Computed values

When a Ge atom (bonded to 2 O at 1.76 to 1.98 Å and 2 Ge at 2.42 to 2.45 Å; 2.4 Å from the defect's centre; 1.0 Å into the Ge from the interface) at interstitial H (charge +1; 1.0 Å into the amorphous GeO2 from the interface) in a stack of GeO2 on Ge(001) is calculated with HSE06 hybrid DFT (remark: one small model of the interface), the germanium partial atomic charge (IAO scheme, ground state) is 0.83 e.